Computed values

RbNbO(SO4)2 in Pnma, #62, point defect P_S by r²SCAN -> room-temperature linewidth of the acceptor emission band 0.80 eV
K3NbS4 in Pnma, #62, point defect P_S by r2SCAN+rVV10 -> room-temperature linewidth of the acceptor emission band 0.39 eV